{"compound": "Ca₃Ce₂ThP₆", "space_group": "C2/m, monoclinic", "method": "r2SCAN+rVV10", "ΔEf [eV atom⁻¹]": -1.55}
{"compound": "ScTaMn4", "space_group": "R3m", "method": "r2SCAN", "ΔEf [eV atom⁻¹]": -0.04}
{"compound": "ZnAs2F8", "space_group": "C2/c", "method": "r2SCAN+rVV10", "ΔEf [eV atom⁻¹]": -2.29}
{"compound": "ScHfPd₄Ga₂", "space_group": "P6̄m2, hexagonal", "method": "r2SCAN", "ΔEf [eV atom⁻¹]": -0.81}
{"compound": "Nb₅Al₂Sb", "space_group": "I4/mcm, tetragonal", "method": "r2SCAN", "ΔEf [eV atom⁻¹]": -0.36}
{"compound": "CaLaFeO₄", "space_group": "I4mm, tetragonal", "method": "r2SCAN+U", "ΔEf [eV atom⁻¹]": -2.91}
{"compound": "V₄AuAlC₂", "space_group": "P6̄m2, hexagonal", "method": "r2SCAN", "ΔEf [eV atom⁻¹]": -0.52}
{"compound": "Hf₂PdAl", "space_group": "P4/nmm, tetragonal", "method": "r2SCAN", "ΔEf [eV atom⁻¹]": -0.53}
{"compound": "CaIrCuGe₂", "space_group": "I4̄m2, tetragonal", "method": "r2SCAN", "ΔEf [eV atom⁻¹]": -0.50}
{"compound": "BiHg₄Se₂Cl₅", "space_group": "P2₁/c, monoclinic", "method": "r2SCAN+rVV10", "ΔEf [eV atom⁻¹]": -0.77}
{"compound": "Sr₂NiAl₄Ge₂", "space_group": "I4/mmm, tetragonal", "method": "r2SCAN", "ΔEf [eV atom⁻¹]": -0.55}
{"compound": "AgAu₃Si", "space_group": "Amm2, orthorhombic", "method": "r2SCAN", "ΔEf [eV atom⁻¹]": 0.06}
{"compound": "Sc(SeH)Se", "space_group": "Pmn2₁, orthorhombic", "method": "r2SCAN+rVV10", "ΔEf [eV atom⁻¹]": -1.22}
{"compound": "Ba2RhPdGa6", "space_group": "R-3m", "method": "r2SCAN", "ΔEf [eV atom⁻¹]": -0.60}
{"compound": "Na₄U₃MoN₈", "space_group": "R3̄m, rhombohedral", "method": "r2SCAN", "ΔEf [eV atom⁻¹]": -1.03}
{"compound": "Li₂ScAsSe₄", "space_group": "P2/m, monoclinic", "method": "r2SCAN", "ΔEf [eV atom⁻¹]": -1.20}
{"compound": "PdAg₂Al₆", "space_group": "Immm, orthorhombic", "method": "r2SCAN", "ΔEf [eV atom⁻¹]": -0.23}
{"compound": "Ba₈As₂P₃", "space_group": "Cmmm, orthorhombic", "method": "r2SCAN+rVV10", "ΔEf [eV atom⁻¹]": -1.21}
{"compound": "MnPt2Ag", "space_group": "P4/mmm", "method": "r2SCAN", "ΔEf [eV atom⁻¹]": -0.41}
{"compound": "Ta₂Nb₃W₃", "space_group": "Immm, orthorhombic", "method": "r2SCAN", "ΔEf [eV atom⁻¹]": -0.03}
{"compound": "LaPd₂Bi", "space_group": "P6₃/mmc, hexagonal", "method": "r2SCAN", "ΔEf [eV atom⁻¹]": -0.80}
{"compound": "AuSbSe₂", "space_group": "R3̄m, rhombohedral", "method": "r2SCAN+rVV10", "ΔEf [eV atom⁻¹]": -0.02}
{"compound": "Cs₃SbBr₇", "space_group": "P4/mbm, tetragonal", "method": "r2SCAN+rVV10", "ΔEf [eV atom⁻¹]": -1.40}
{"compound": "Ca₈SnBi₅", "space_group": "I4̄, tetragonal", "method": "r2SCAN+rVV10", "ΔEf [eV atom⁻¹]": -0.96}
{"compound": "ScTiRh₄Al₂", "space_group": "P4/mmm, tetragonal", "method": "r2SCAN", "ΔEf [eV atom⁻¹]": -1.12}
{"compound": "Sr₂CuGa₃", "space_group": "Fmmm, orthorhombic", "method": "r2SCAN", "ΔEf [eV atom⁻¹]": -0.43}
{"compound": "TiTa₂Nb", "space_group": "F4̄3m, cubic", "method": "r2SCAN", "ΔEf [eV atom⁻¹]": 0.05}
{"compound": "LaY₂Ir₉", "space_group": "R3̄m, rhombohedral", "method": "r2SCAN", "ΔEf [eV atom⁻¹]": -0.64}
{"compound": "FeTeSe", "space_group": "Pmn2₁, orthorhombic", "method": "r2SCAN", "ΔEf [eV atom⁻¹]": -0.16}
{"compound": "Ba₂TaO₃N", "space_group": "Immm, orthorhombic", "method": "r2SCAN", "ΔEf [eV atom⁻¹]": -2.71}
{"compound": "Y₁₀CoAl₃", "space_group": "P6₃/mmc, hexagonal", "method": "r2SCAN", "ΔEf [eV atom⁻¹]": -0.24}
{"compound": "YMgPt₂Ge₂", "space_group": "P3̄m1, trigonal", "method": "r2SCAN", "ΔEf [eV atom⁻¹]": -0.93}